First-principles data

According to GGA-PBEsol, rubidium tetrafluoroaurate (Immm) has an average high-frequency dielectric constant of 2.528 and an orientationally averaged refractive index in the long-wavelength limit of 1.590.
At the GGA-PBEsol level, Ca₃Na₃P₂Sb (P6̄2m) (remark: doubtful) shows an average high-frequency dielectric constant of 8.915 and an orientationally averaged refractive index in the long-wavelength limit of 2.986.
According to DFT-LDA, Mg₂Cd₂S₃Se (Pmm2) has an average high-frequency dielectric constant of 5.395 and an orientationally averaged refractive index in the long-wavelength limit of 2.323.
According to r²SCAN, Rb3ClBr2 (Immm) has an average high-frequency dielectric constant of 2.355 and an orientationally averaged refractive index in the long-wavelength limit of 1.535.
According to GGA-PBEsol, Ag2AlGaS3Te (P1) (remark: doubtful) has an average high-frequency dielectric constant of 7.791 and an orientationally averaged refractive index in the long-wavelength limit of 2.791.
According to GGA-PBEsol, Ag₃Rb₂KSb₂ (R3̄m) has an average high-frequency dielectric constant of 8.402 and an orientationally averaged refractive index in the long-wavelength limit of 2.899.
According to r²SCAN, NaCd2InBr6 (R3) has an average high-frequency dielectric constant of 4.129 and an orientationally averaged refractive index in the long-wavelength limit of 2.032.
At the GGA-PBEsol level, Cd₃Pb₂SSe₄ (Imm2) (remark: doubtful) shows an average high-frequency dielectric constant of 12.61 and an orientationally averaged refractive index in the long-wavelength limit of 3.550.
According to r²SCAN+D3(BJ)-ATM, CdZnBaO₃ (Imm2) has an average high-frequency dielectric constant of 4.597 and an orientationally averaged refractive index in the long-wavelength limit of 2.144.
At the GGA-PBEsol level, Zn₄Te₃Se (Cm) (remark: doubtful) shows an average high-frequency dielectric constant of 7.235 and an orientationally averaged refractive index in the long-wavelength limit of 2.690.
According to GGA-PBEsol, Ba2SnGeO6 (P21) has an average high-frequency dielectric constant of 3.577 and an orientationally averaged refractive index in the long-wavelength limit of 1.891.
According to GGA-PBEsol, Zn₂CdSTe₂ (I4̄m2) (remark: doubtful) has an average high-frequency dielectric constant of 8.456 and an orientationally averaged refractive index in the long-wavelength limit of 2.908.
In the lab, unstrained BaTe (cubic, Fm-3m) shows a refractive index of 2.44 (at 589 nm, 298 K). In the lab, unstrained BaTe (rock-salt, Fm-3m) shows an electronic permittivity of 5.66. At the GGA-PBEsol level, B2 barium telluride (-1.5% (001) biaxial strain) (remark: doubtful) shows an average high-frequency dielectric constant of 9.770 and an orientationally averaged refractive index in the long-wavelength limit of 3.126.
According to r²SCAN, Ba3Ca2SnS6 (C2) (on the lattice of Ba3Pb2SnS6) has an average high-frequency dielectric constant of 5.068 and an orientationally averaged refractive index in the long-wavelength limit of 2.251.
According to GGA-PBEsol, CsTaF6 (Fm-3m) has an average high-frequency dielectric constant of 1.728, an orientationally averaged refractive index in the long-wavelength limit of 1.315, a birefringence (ne − no) of 0.000 and a lowest zone-centre optic mode frequency (negative when imaginary) of 17.13 cm⁻¹.
At the r²SCAN level, Ba₂Cs₂AsSb (P4mm) shows an average high-frequency dielectric constant of 5.873 and an orientationally averaged refractive index in the long-wavelength limit of 2.423.